Crystal	System	Theory	Remark	Result
a-Al2O3 (7.2 OH/nm²)	reaction O-H* + RuO4 → O-RuO3(OH)*, surface cell area 1.11 nm²	HSE06-D3(BJ)//r2SCAN+rVV10	not checked against measurements; one patch of a glass that a learned potential made; other bonds change too; the slab has a lower form	reaction energy (from the separated reactants to the adsorbed products) 0.07 eV
SiF2CH3_ads → SiFCH3_ads + F_ads on silicon-terminated TiSi2(111) with the C54 structure	-	RPBE//rev-vdW-DF2	not checked against measurements	reaction energy (each species adsorbed separately) 0.18 eV
loss of one H atom from adsorbed H2O to the Rh(111) surface, leaving OH* and H*, at an oxygen precoverage of 7.9 atoms per nm²	supercell area of 1.01 nm²	rev-vdW-DF2	not checked against measurements; the layer rearranges into a higher form than its reference, and a lower one may exist; the search may have missed a lower arrangement of the layer	reaction energy (each species adsorbed separately) 1.01 eV
H-covered Si0.5Ge0.5(001), 2×1 reconstructed	reaction H* + H* → H2(g) (recombinative desorption) at the two atoms of one dimer (Si-H and Si-H), 2.46 nm² supercell	ωB97M-V//r2SCAN+rVV10 with a CCSD(T) cluster correction	not checked against measurements; one random arrangement of the alloy	reaction energy (to the separated products) 2.22 eV; reaction energy (to the adsorbed products, before desorption) 2.17 eV; desorption energy of the gaseous product 0.05 eV
bare monoclinic HfO2(-111)	etch step F2(g) → F (on 1 Hf) + F (on 2 Hf) (F2 breaking its F-F bond), 1.31 nm² cell	HSE06-D3(BJ)//r2SCAN+rVV10	not checked against measurements; other bonds change too	reaction energy (from the separated reactants to the product) -3.25 eV
bare Cu(111)	reaction [C4H4N]* + HfCp(NMe2)3 → NMe2* + [C4H4N]Hf(C5H5)(NMe2)2* (HfCp(NMe2)3 = (cyclopentadienyl)tris(dimethylamido)hafnium) at a full inhibitor layer of pyrrole (bound by pyrrole → C4H4N* + ½ H2; 4.0 per nm²), less one molecule per cell,, 1.48 nm² cell	rev-vdW-DF2//r2SCAN+rVV10	not checked against measurements; a product has no bond to the surface, and might desorb	reaction energy (from the separated reactants to the adsorbed products) -0.84 eV
CHCH2CH2C* → CCH2CH2C* + H* on Ir(211)	-	r2SCAN+rVV10//rev-vdW-DF2	not checked against measurements	reaction energy (each species adsorbed separately) -0.64 eV
*ScHI2 + *H → *ScI2 + *H2 on the mixed Al/Sc-terminated Al3Sc(111) surface	-	RPBE//rev-vdW-DF2	this method puts whole depositions too far uphill	reaction energy (each species adsorbed separately) 0.39 eV
amorphous MoO3 with 4.1 OH per nm² (a model of molybdenum's native oxide)	reaction O-H* + HfCl4 → O-HfCl3* + HCl, 1.46 nm² cell	ωB97M-V//r2SCAN+rVV10	not checked against measurements; one patch of a glass that a learned potential made	reaction energy (from the separated reactants to the adsorbed products) -0.65 eV; reaction energy (from the separated reactants to the separated products) -0.11 eV; desorption energy of the gaseous product 0.54 eV
elementary step *Rh(CH2CHCH2)3 + *H → *Rh(CH2CHCH2)2 + *CH3CHCH2 on the Si-terminated RhSi(011) surface (MnP structure, b < a < c)	-	rev-vdW-DF2	this method puts whole depositions too far uphill	reaction energy (each species adsorbed separately) -2.28 eV
a-InGaZnO4 with 6.9 OH/nm²	reaction O-H* + O-SiH2Cl* → (O)2SiH2* + HCl (later ligand exchange; following O-H* + SiH2Cl2 → O-SiH2Cl* + HCl; the grafted Si is bonded to one O of the surface), 1.16 nm² supercell	RPBE//r2SCAN+rVV10	not checked against measurements; may be largely strain; one patch of a glass that a learned potential made	reaction energy (to the separated products) 0.27 eV; reaction energy (to the adsorbed products, before desorption) 0.47 eV; desorption energy of the gaseous product -0.20 eV
MoO(NH3)Cl* rearrangement to MoO(HCl)(NH2)* over Mo/N-terminated β-Mo2N(001)	-	optB88-vdW//rev-vdW-DF2	this method puts whole depositions too far uphill	reaction energy (each species adsorbed separately) 2.11 eV
SiF4* → SiF3* + F* on Mo(321)	-	RPBE//rev-vdW-DF2	not checked against measurements	reaction energy (each species adsorbed separately) -1.39 eV
Pt(CH2)* → Pt* + CH2* on the Pt(111) surface	-	rev-vdW-DF2	this method puts whole depositions too far uphill	reaction energy (each species adsorbed separately) 0.28 eV
amorphous Si3N4 with 4.3 NH2 and 4.3 NH per nm²	reaction N-H* + MoO2Cl2 → N-MoO2Cl* + HCl at a full inhibitor layer of benzenethiol (bound by PhSH + NH2* → C6H5S* + NH3; 3.4 per nm²), less one molecule per cell,, 1.16 nm² cell	rev-vdW-DF2//r2SCAN+rVV10	not checked against measurements; its edge-sharing tetrahedra may be unusually reactive; one patch of a glass that a learned potential made; other bonds change too; the slab has a lower form	reaction energy (from the separated reactants to the adsorbed products) -0.51 eV; reaction energy (from the separated reactants to the separated products) 0.18 eV
reaction Al(CH3CH(CH2)CH3)2(N(CH3)2)* → Al(CH3CH(CH2)CH3)2* + N(CH3)2* on Al-terminated Al3Ta(110)	-	optB88-vdW//rev-vdW-DF2	this method puts whole depositions too far uphill	reaction energy (each species adsorbed separately) 0.23 eV
otherwise H-terminated Si(001)-2×1 with +3.0% in-plane strain	reaction Cl* + H* → HCl(g) (recombinative desorption; both atoms leave one Si atom) with both atoms from the first of two neighbouring top atoms that aren't dimerised (SiH-Cl and SiH-H), 2.51 nm² supercell	HSE06-D3(BJ)//r2SCAN+rVV10	not checked against measurements	reaction energy (to the separated products) 2.54 eV; reaction energy (to the adsorbed products, before desorption) 2.21 eV; desorption energy of the gaseous product 0.33 eV
CH3CHCHC* → CH3CCHC* + H* on Ru(10-11)	-	r2SCAN+rVV10//rev-vdW-DF2	not checked against measurements	reaction energy (each species adsorbed separately) -0.48 eV
the reaction CH3C(CH)NH* → CH3C(CH)N* + H* on Al/Ni-terminated NiAl(110)	-	optB88-vdW//rev-vdW-DF2	not checked against measurements	reaction energy (each species adsorbed separately) 0.24 eV
the reaction SiF3I* → SiF3* + I* on Si-terminated tetragonal MoSi2(112)	-	optB88-vdW//rev-vdW-DF2	not checked against measurements	reaction energy (each species adsorbed separately) -1.41 eV
CH3CH(O)CH2NCH(ads) → CH3CH(O)CH2NC(ads) + H(ads) on Ni-terminated δ-Ni2Si(100) (axes b < a < c)	-	r2SCAN+rVV10//rev-vdW-DF2	not checked against measurements	reaction energy (each species adsorbed separately) 0.22 eV
low-k organosilicate glass (SiCOH) with a 2:3 CH3:Si ratio (Si27C18O45H54 supercell)	reaction Si-CH3 + H2O → Si-OH + CH4 of one molecule with one Si-CH3 bond, typical-bond average, N = 3	r2SCAN+rVV10	this method missed its lab check on reaction energies; the glass is a bond-switching model	reaction energy (from the free gas and the empty glass, with the by-product removed to the gas, negative if favourable) -1.21 eV
hydroxylated wz-ZnO(0001) with 5.6 bridging OH per nm²	reaction O-H* + MoO2Cl2 → O-MoO2Cl* + HCl (first ligand exchange), 1.08 nm² supercell	ωB97M-V//r2SCAN+rVV10	not checked against measurements; the polar slab has an unscreened field	reaction energy (from the separated reactants to the separated products) -1.52 eV; reaction energy (from the separated reactants to the separated products, at the best site found) -1.97 eV; reaction energy (from the separated reactants to the adsorbed products, before desorption) -1.81 eV; desorption energy of the gaseous product 0.29 eV
amorphous SiO2 with 4.1 OH per nm²	reaction MoF6 → MoF5* + F* at a full inhibitor layer of bis(dimethylamino)dimethylsilane (bound by SiMe2(NMe2)2 + H* → SiC4H12N* + C2H7N; 2.1 per nm²), 1.45 nm² cell	HSE06-D3(BJ)//r2SCAN+rVV10	not checked against measurements; a product has no bond to the surface, and might desorb; one patch of a glass that a learned potential made; the slab has a lower form	reaction energy (from the separated reactants to the adsorbed products) -0.81 eV
CH2N* dissociation to HCN* + H* on the CoAl(110) surface exposing both Al and Co	-	optB88-vdW//rev-vdW-DF2	not checked against measurements	reaction energy (each species adsorbed separately) -0.25 eV
surface reaction CHOH_ads → CH_ads + OH_ads on RuAl(100), Al termination	-	rev-vdW-DF2	not checked against measurements	reaction energy (each species adsorbed separately) -1.39 eV
hydrogenated amorphous silicon carbonitride (SiCN:H) with 39% H (modelled as Si36N22C28H54)	reaction Si-C + H2S → Si-SH + H-C of one molecule with one Si-C bond, at one 1.89 Å bond picked for a low transition state and for a low product, with the attacked Si bonded to 1 H, 1 N and 2 C, and the leaving C to 1 H and 3 Si at angles of 90°, 110° and 146° to the bond	r2SCAN+rVV10	this method missed its lab check on reaction energies; the glass is a bond-switching model	reaction energy (from the free gas and the empty glass, negative if favourable) -1.71 eV
the reaction TiCpCl* → Ti(Cp)* + Cl* on Al-terminated γ-TiAl(110)	-	rev-vdW-DF2	this method puts whole depositions too far uphill	reaction energy (each species adsorbed separately) 0.23 eV
scission of surface-bound SiH3SiH2SiH2 into surface-bound SiH2SiH2 and SiH3 on the Co/Si termination of CoSi(100)	-	optB88-vdW//rev-vdW-DF2	not checked against measurements; an adsorbate has partly split	reaction energy (each species adsorbed separately) 0.09 eV
the reaction PtF2* + H* → PtF* + HF* on Si-terminated PtSi(011) (axes b < a < c)	-	rev-vdW-DF2	this method puts whole depositions too far uphill	reaction energy (each species adsorbed separately) -0.39 eV
TiSi(210) surface reaction Si3H8* → SiH3SiH2SiH2* + H* (Si-terminated slab, cell edges b < c < a)	-	rev-vdW-DF2	not checked against measurements; an adsorbate has partly split	reaction energy (each species adsorbed separately) -0.33 eV
reaction Ni(tmeda)* → Ni(CH3N(CH3)CH2CHN(CH3)CH3)* + H* on Si-terminated NiSi2(111)	tmeda: tetramethylethylenediamine	rev-vdW-DF2	this method puts whole depositions too far uphill	reaction energy (each species adsorbed separately) 0.06 eV